Simulation summary

monoclinic hafnium(IV) oxide, H_{i}–F_{i} pair, charge -1, spin 1/2, about C1 symmetry, nucleus: Hf with 7 O at 2.05 to 2.22 Å, 3.39 Å from the atom with the most spin by HSE (remark: this charge is never the stable one) => net spin within the atom's Voronoi cell 0.029 electrons, s-orbital spin population in the atom's PAW sphere 0.001 electrons, Nd↑ − Nd↓ in the atom's PAW sphere 0.028 electrons
α-quartz silicon(IV) oxide, H_{i}–B_{Si} pair, charge +1, spin 1/2, about C1 symmetry, nucleus: Si with 4 O at 1.60 to 1.65 Å, 3.39 Å from the atom with the most spin by r2SCAN on HSE06 geometries (remark: HSE06, which gave the structure, may spread the hole too far) => net spin within the atom's Voronoi cell -0.003 electrons
elemental silicon, N_{Si}–Au_{Si} pair, charge -1, spin 1/2, about Cs symmetry, nucleus: Si with 4 Si at 2.36 Å, 5.87 Å from the atom with the most spin, mean of 2 alike by HSE => net spin within the atom's Voronoi cell 0.014 electrons, s-orbital spin population in the atom's PAW sphere 0.001 electrons, p-projected spin magnetization within the atom's PAW sphere 0.005 electrons
Si2N2O (Cmc21), C on N's site next to a vacancy of O, charge 0, spin 1/2, about C1 symmetry, nucleus: Si with 1 O at 1.63 Å, 2 N at 1.72 Å and 1 C at 1.82 Å, 1.82 Å from the atom with the most spin by r2SCAN on HSE06 geometries => net spin within the atom's Voronoi cell 0.010 electrons
4H-carborundum, O_{i}–B_{Si} pair, 4H polytype, charge 0, spin 1/2, on the hexagonal site of Si, about C1 symmetry, nucleus: Si with 4 C at 1.82 to 1.89 Å, 1.82 Å from the atom with the most spin, mean of 2 alike by r2SCAN on HSE06 geometries => net spin within the atom's Voronoi cell 0.011 electrons
indium gallium zinc oxide (P2/m), Pt_{Ga}, Ga and Zn ordered in rows, charge +2, spin 1/2, about C1 symmetry, nucleus: In with 6 O at 2.13 to 2.25 Å, 3.68 Å from the atom with the most spin by DD-PBE0 on HSE06 geometries => net spin within the atom's Voronoi cell 0.000 electrons
β-Si3N4 (P63/m), As on N's site, charge +1, spin 1/2, on the N site with 3 Si at a mean 1.73 Å, about C3h symmetry, nucleus: Si with 4 N at 1.73 to 1.77 Å, 3.38 Å from the atom with the most spin, mean of 6 alike by PBEsol on HSE06 geometries (remark: this charge is never the stable one) => net spin within the atom's Voronoi cell 0.002 electrons
germanium, V_{Ge}, at the measured lattice, charge -1, spin 1/2, about Cs symmetry, nucleus: Ge with 4 Ge at 2.45 to 2.49 Å, 2.49 Å from the atom with the most spin, mean of 2 alike by PBEsol on HSE06 geometries (remark: probably depends on the cell's size; sensitive to the k-mesh) => net spin within the atom's Voronoi cell 0.034 electrons